Simulation summary

At the r2SCAN+U level, triclinic CrCoF6 (#2) shows a V/N of 12 Å³/atom.

According to DFT-r2SCAN, orthorhombic MgGeO3 (magnesium metagermanate) (#73) has an energy separation to the next band at the valence band maximum of 0.02 eV, a smallest vertical gap to the next band up among states near the conduction band edge of 2.58 eV, a minimum splitting between the top two valence bands near the VBM of 0.00 eV, a magnitude of the exchange splitting of the conduction band edge of 0.00 eV and an abs(Ev↑ − Ev↓) of 0.00 eV.

According to r2SCAN+D4, monoclinic NbOCl2 (niobium oxydichloride) (#5) (remark: without LO-TO splitting) has a highest optical phonon frequency at Γ of 552 cm-1.

At the r2SCAN+rVV10 level, orthorhombic Rh3Te4 (#64) shows a formation energy per atom of -0.4 eV/atom.

According to r2SCAN+rVV10, monoclinic DyNa3Cl6 (#14) (remark: without LO-TO splitting) has a highest optical phonon frequency at Γ of 279 cm-1.

At the r2SCAN+rVV10 level, orthorhombic PbInNa2 (#47) shows a V/N of 26 Å³/atom.

At the DFT-r2SCAN level, hexagonal TlAg2Sb (#187) shows a formation energy per atom of 0.1 eV/atom.

According to r2SCAN+rVV10, averaged at 300 K, β-zirconium nitride chloride has an average hole effective mass of 1.11 m_e.

According to DFT-r2SCAN, rhombohedral WScC2 (#166) has an average interband ε2 from 800 to 2500 nm of 15.1, a ⟨σ_abs⟩/V over the 700–1350 nm band for a small sphere in H₂O of 8.4 μm² per μm³ and a ⟨σ_abs⟩/V over the 400–700 nm band for a small sphere in H₂O of 13.7 μm² per μm³.

At the DFT-r2SCAN level, orthorhombic HfCuLiS3 (#36) shows a lightest principal electron mass of 0.25 m_e, a heaviest principal electron mass of 5.92 m_e, a DOS effective mass of electrons mde of 1.26 m_e, a vertical energy gap from the conduction band edge to the next band up of 0.09 eV, a smallest vertical gap to the next band up among states near the conduction band edge of 0.00 eV and a hole effective mass in the lightest direction of 0.31 m_e.

At the r2SCAN+rVV10 level, rhombohedral In2GeS2 (#166) shows a net magnetization of 0.0 μB per atom.

According to DFT-r2SCAN, tetragonal Be2Ni3Si4 (#119) has a formation energy per atom of -0.3 eV/atom.

At the Boltzmann equation in PET-MAD, on a structure that the potential relaxed and DFT didn't level, YBO3 (R-3c) (temperature: 300) shows a direction-averaged lattice thermal conductivity at room temperature from the phonon BTE with a machine-learning interatomic potential of 6.91 W/(m K), a MLIP-BTE lattice thermal conductivity κL in the best-conducting direction at room temperature of 7.28 W/(m K), a lattice thermal conductivity along the least conductive direction at room temperature (BTE, machine-learned potential) of 6.73 W/(m K), a κL,max/κL,min at room temperature (MLIP, BTE) of 1.08, an average isotopically pure lattice thermal conductivity at room temperature (BTE, machine-learning potential) of 7.00 W/(m K) and a mean relative phonon linewidth at room temperature (BTE, machine-learning potential) of 1.9 %.

According to r2SCAN, with polar phonons by Feynman's polaron, CaIrO3-type sodium zinc fluoride has a phonon-renormalised electron mass (Fröhlich polaron) of 1.287 m_e.

At the r2SCAN+U level, rhombohedral MnNi3O4 (#166) shows a formation energy per atom of -1.4 eV/atom.

According to DFT-r2SCAN, rhombohedral PtBaC3 (#166) has a Drude plasma frequency calculated with r2SCAN of 4.14 eV, an electrical resistivity of a square nanowire 8 nm wide at room temperature (r2SCAN) of 16.2 μΩ·cm, a phonon-limited resistivity at 77 K from the Ziman formula (r2SCAN) of 0.94 μΩ·cm, a phonon-limited temperature coefficient of resistivity α (r2SCAN, 300 K) of 0.526 % per K, a r2SCAN Drude scattering time τ at room temperature of 44.7 fs and a ratio of the largest to the smallest principal resistivity calculated with r2SCAN of 23.77.

According to r2SCAN+rVV10, BiSbI2 (C2/m) has an effective mass of electrons of 0.26 m_e.

Experimentally, Zr (hcp, P63/mmc) has a density of 6506 kg/m³. At the DFT-r2SCAN level, Zr (P63/mmc) shows a D_calc of 6.46 g/cm^3, an energy relative to competing phases of 65 meV/atom and a total density of states (TDOS) at EF of 1.31 per eV per atom.

At the DFT-r2SCAN level, SrLaCdH (P4/nmm) (wavelength: 633, thickness: 10) shows a smallest principal value of ħω_p of 3.42 eV, a reflectivity R(λ = 633 nm) of 61 %, a localized surface plasmon resonance quality factor −ε1/ε2 at 633 nm of 0.73, a CIELAB lightness of 80, an a* value of -3 and a CIELAB b* of 14.

According to r2SCAN+rVV10, MgZrRhTl (F-43m) has a net magnetization of 0.0 μB per atom.

At the DFT-r2SCAN level, hexagonal PdSmP (#194) shows a D_calc of 8.12 g/cm^3, an energy relative to competing phases of -43 meV/atom and a total density of states (TDOS) at EF of 0.30 per eV per atom.

At the r2SCAN+rVV10, averaged at 300 K level, tetragonal GaFe2AgTe4 (#121) shows an average hole effective mass of 0.88 m_e.

At the HSE06+D3 level, triclinic HfHg2Cl6 (#2) shows a calculated direct gap Eg^dir of 3.88 eV and a D_calc of 5.53 g/cm^3.

At the r2SCAN+rVV10 level, tetragonal SrRa2Cl6 (#139) shows a lowest optical phonon frequency of 39 cm-1 and a phonon ω_max of 207 cm-1.

According to vdW-DF3-opt2, cubic IrCaKH6 (#216) has a calculated band gap Eg of 3.1 eV.

At the GW (G0W0 from r2SCAN) level, Cs2PoSeS (Imm2) (start: r²SCAN) shows a calculated band gap Eg of 1.7 eV.

At the DFT-r2SCAN level, trigonal CaMg2N2 (calcium magnesium nitride) (#164) shows a calculated EP at the smallest direct gap of 4.03 eV.

According to DFT-HSE06, orthorhombic PbCsPO4 (#62) has a calculated band gap Eg of 5.3 eV.

According to r2SCAN+rVV10, tetragonal PdP4S5 (#136) has a net magnetization of 0.0 μB per atom.

According to DFT-PBEsol, orthorhombic LuLaPbS4 (#62) has a static dielectric constant ε0 of 24.

According to r2SCAN+D4, monoclinic Ga3Sb2H3 (#4) has a net magnetization of 0.0 μB per atom.

At the a learned potential, on a structure that the potential relaxed and DFT didn't level, tetragonal Hg3Ba2 (#127) shows a mean atomic volume of the structure optimised with a machine-learned potential and not with DFT of 33.42 Å³/atom, a ΔEf with both energy and relaxation from an ML potential instead of DFT of -0.520 eV/atom and a MLP-predicted formation energy with respect to competing phases for a structure relaxed by the MLP only, without DFT of 94 meV/atom.